Calculated properties

Q: What does HSE06 hybrid DFT give for N incorporated on the O sublattice (NO) in C-type Y2O3 (charge +3, spin 1, about C1 symmetry, nucleus: N with 1 O at 1.26 Å and 3 Y at 2.45 to 2.72 Å, part of the defect and with the most spin) (remark: this charge is never the stable one)?
A: The isotropic ¹⁴N hfcc is 20.7 MHz, the ¹⁴N dipolar HFCC A_dip (A∥ = A_iso + 2A_dip) is -18.3 MHz, the quadrupolar coupling constant CQ for nitrogen-14 is 1.99 MHz, the nuclear quadrupole coupling asymmetry η is 0.04, the net unpaired spin inside the atomic Voronoi polyhedron is 1.305 electrons and the net s-electron spin within the atom's projector augmented-wave sphere is 0.030 electrons.

Task: estimate the harmonic transition-state theory on rev-vdW-DF2 result for the reaction Si3H8* + Br* → SiH3SiH2SiH2* + HBr* on Si-terminated ZrSi2(021) (axes c < a < b) (remark: this method missed its lab check on barriers; a pose with a barely broken bond is lower).
Answer: log10(kf/s⁻¹) at 200 °C, per site at unit coverages -5.2, log10(kf/s⁻¹) at 300 °C, per site at unit coverages -2.0 and log10(kf/s⁻¹) at 400 °C, per site at unit coverages 0.2

Q: What does PBE0-D3(BJ)/SMD//B3LYP-D4 with no outer waters give for the aqueous conversion of [LaF4(H2O)3]⁻ (distorted pentagonal bipyramidal, singlet) to [LaF4(H2O)]⁻ (trigonal bipyramidal, singlet) (balanced by liquid water) (remark: not checked against measurements)?
A: The standard Gibbs energy change at 25 °C is -18.2 kJ mol⁻¹.

Q: What does r2SCAN meta-GGA give for an In atom (bonded to 5 O; to 7 O without the defect; 3.91 Å from the defect) at an O vacancy holding two H (charge +2; as one H on metal and a hydroxyl; the missing O was bonded to 1 In and 2 Ga; nearest metals In at 1.8 Å, Ga at 1.8 Å, Ga at 2.7 Å, Ga at 2.9 Å and Ga at 3.5 Å) in amorphous In-Ga oxide (In:Ga = 3:1) (remark: not checked against measurements; a learned potential made the glass; without the cell's charged background, about 0.2 eV higher per unit of positive charge; with the core hole its sign may differ)?
A: The ΔEB(In 1s, initial state) with respect to the pristine-film In average is -0.01 eV and the change in the atom's initial-state In 1s binding energy on introducing the defect is 0.23 eV.